Computed values

Task: estimate the r2SCAN meta-GGA result for the (100) ScMo2O6 surface (P4_2/mnm).
Answer: work function 4.69 eV

Q: What does r2SCAN meta-GGA give for the (11-20) Ta2CuGa3 surface (P6_3/mmc)?
A: The work function is 4.50 eV.

Task: estimate the r2SCAN+rVV10 result for the (11-20) NiAuBi2 surface (P-3m1) (NSP calculation).
Answer: work function 4.41 eV

Task: estimate the r2SCAN meta-GGA result for the (10-10) D019 Mn3Ga surface.
Answer: work function 4.34 eV

Q: What does r2SCAN meta-GGA give for the (110) B2 YCu surface?
A: The work function is 3.26 eV.

Q: What does r2SCAN meta-GGA give for the (210) surface of Hf2NbGe2 (P4/mbm)?
A: The work function is 4.11 eV.

Task: estimate the r2SCAN meta-GGA result for the (001) CrB-type YGe surface.
Answer: work function 3.18 eV

Task: estimate the r2SCAN meta-GGA result for the (110) LiRhIn2 surface (Fm-3m).
Answer: work function 4.16 eV

Task: estimate the GGA-PBEsol result for the (011) post-perovskite NaIrO3 surface.
Answer: work function 5.28 eV

Q: What does r2SCAN meta-GGA give for the (105) surface of ScZr2N3 (Immm)?
A: The work function is 2.01 eV.

Q: What does r2SCAN meta-GGA give for the (001) Sr2NbO4 surface (Cmce)?
A: The work function is 2.42 eV.

Q: What does r2SCAN meta-GGA give for the (130) SrPdTl2 surface (Cmcm)?
A: The work function is 3.47 eV.

Task: estimate the r2SCAN+D4 result for the (001) Th2CI3 surface (C2/m).
Answer: work function 4.02 eV

Q: What does r2SCAN meta-GGA give for the (110) surface of Hf2ReCu (Fm-3m)?
A: The work function is 4.22 eV.

Task: estimate the r2SCAN meta-GGA result for the (02-21) Mg2PtCu3 surface (R-3m).
Answer: work function 4.14 eV

Task: estimate the GGA-PBEsol result for the (10-1) La6As5Se surface (C2/m).
Answer: work function 3.31 eV

Task: estimate the r2SCAN meta-GGA result for the (13-41) TcFe12 surface (R-3).
Answer: work function 4.84 eV

Q: What does r2SCAN meta-GGA give for the (100) LaPd2O4 surface (I4_1/a)?
A: The work function is 5.68 eV.

Task: estimate the r2SCAN+rVV10 result for the (112) Sc5TlGa2 surface (I4/mcm).
Answer: work function 3.09 eV

Task: estimate the r2SCAN meta-GGA result for the (110) RaSrAuSi3 surface (Fmmm).
Answer: work function 2.83 eV

Task: estimate the r2SCAN+rVV10 result for a (210)-oriented surface of cherepanovite (RhAs).
Answer: work function 5.05 eV

Task: estimate the r2SCAN meta-GGA result for the (01-15) surface of ZrTa2C2 (R-3m).
Answer: work function 4.08 eV

Q: What does r2SCAN meta-GGA give for the (410) SrAg surface (Pnma)?
A: The work function is 2.77 eV.

Q: What does r2SCAN meta-GGA give for the (100) Y2Pt3In5 surface (Cmc2_1)?
A: The work function is 4.16 eV.